DFT results

formula & symmetry & system & functional & result & experiment \\
\hline
ZrPt & Cmcm & - & DFT-PBEsol & a 3.393 Å; unit-cell parameter b 10.31 Å; cell parameter along the c axis 4.275 Å; mass density 12.72 g/cc; mean NN distance 2.753 Å; minimum atomic pair distance r_min 2.753 Å & - \\
Ga₂AlInO₆ & Cm & Si substituting for Ga (4-fold site), site fraction 1/6 & DFT-PBE & a 12.79 Å; unit-cell parameter b 3.139 Å; cell parameter along the c axis 5.940 Å; mean dopant–neighbour distance over the 4 closest atoms 1.665 Å; relative change in mean atomic volume 0.528 % & - \\
WSeTe & P6̄m2 & Nb substituting for W (next to 6 Te), site fraction 1/8 & PBE+D3(BJ) & a 3.388 Å; cell parameter along the c axis 13.31 Å; mean dopant–neighbour distance over the 6 closest atoms 2.756 Å; relative change in mean atomic volume 0.976 % & - \\
Li₄PCl & R3̄m & - & DFT-PBEsol & a 4.206 Å; cell parameter along the c axis 21.16 Å; mass density 1.447 g/cc; mean NN distance 2.445 Å; minimum atomic pair distance r_min 2.348 Å & - \\
HfSiC₂ & P6₃mc & - & DFT-PBEsol & a 3.346 Å; cell parameter along the c axis 10.71 Å & - \\
CaCdBr₄ & P2/m & - & PBE+D3(BJ) & a 6.302 Å; unit-cell parameter b 4.097 Å; cell parameter along the c axis 7.071 Å; mass density 4.294 g/cc; mean NN distance 2.823 Å; β (conventional cell) 90.34 deg & - \\
BiSbSe₂Te & R3̄m & - & PBE+D3(BJ) & a 4.172 Å; cell parameter along the c axis 57.49 Å; mass density 7.087 g/cc; mean NN distance 2.907 Å; average spacing between adjacent layers 9.581 Å & - \\
Ti5CN4 & R-3m & O substituting for N (site 2 of 2), 25% O & DFT-PBE & a 3.023 Å; cell parameter along the c axis 37.17 Å; mean dopant–neighbour distance over the 6 closest atoms 2.213 Å; relative change in mean atomic volume 1.002 % & - \\
CoCuSi₂ & Pmc2₁ & - & DFT-PBE & a 3.358 Å; unit-cell parameter b 5.764 Å; cell parameter along the c axis 5.245 Å; mass density 5.843 g/cc; mean NN distance 2.306 Å; minimum atomic pair distance r_min 2.268 Å & - \\
HfWN₂ & P6̄ & - & DFT-PBE & a 5.232 Å; cell parameter along the c axis 5.880 Å; mass density 13.95 g/cc; mean NN distance 2.122 Å; average bond length from W to its 6 closest atoms 2.153 Å & - \\
Mg₃ZnO₄ & C2/m & - & DFT-r2SCAN & a 9.884 Å; unit-cell parameter b 2.983 Å; cell parameter along the c axis 5.162 Å & - \\
Al3N2P & Imm2 & - & DFT-PBE & a 3.343 Å; unit-cell parameter b 10.14 Å; cell parameter along the c axis 4.716 Å; mass density 2.905 g/cc; mean NN distance 1.985 Å; minimum atomic pair distance r_min 1.919 Å & - \\
NaH & Fm-3m & - & DFT-r2SCAN & a 4.795 Å; mass density 1.446 g/cc; mean NN distance 2.397 Å; average bond length from Na to its 6 closest atoms 2.397 Å & a = 4.89 Å (rock salt), density = 1.36 g/cm³ (298 K) \\
PtPdSi & C2/m & - & DFT-PBEsol & a 7.061 Å; unit-cell parameter b 3.929 Å; cell parameter along the c axis 7.100 Å; mass density 12.01 g/cc; mean NN distance 2.449 Å; β (conventional cell) 112.2 deg & - \\
Al4SbAs3 & P-43m & - & DFT-PBE & a 5.859 Å & - \\
Mo₄SSe₄Te₃ & Pm & - & rev-vdW-DF2 & a 5.826 Å; unit-cell parameter b 3.371 Å; cell parameter along the c axis 13.45 Å; mass density 7.007 g/cc; mean NN distance 2.557 Å; β (conventional cell) 90.06 deg & - \\